{"formula": "TiV2", "sg": "Fd-3m, #227", "case": "tantalum-for-titanium substitution, 1 out of 8", "xc": "MVS", "density of states N(E) averaged over approximately EF ± 0.4 eV [states/eV per atom]": 2.168}
{"formula": "Cd8S5SeTe2", "sg": "Pmm2, #25", "case": "arsenic-for-tellurium substitution, 1 out of 4", "xc": "r2SCAN meta-GGA", "remark": "doubtful", "net spin magnetic moment per cell [Bohr magnetons]": 0.333, "max. atomic spin moment ms [Bohr magnetons]": 0.119}
{"formula": "Y3CuO6", "sg": "P-1, #2", "xc": "GGA-PBEsol", "Debye temperature (elastic) [K]": 489.9}
{"formula": "MnFe2Co3Ni6", "sg": "P2/m, #10", "case": "molybdenum-for-iron substitution, 1 out of 4", "xc": "GGA-PBEsol", "density of states N(E) averaged over approximately EF ± 0.4 eV [states/eV per atom]": 1.003, "spin polarization near the Fermi level [%]": -7.77, "net spin magnetic moment per cell [Bohr magnetons]": 26.27, "max. atomic spin moment ms [Bohr magnetons]": 2.855}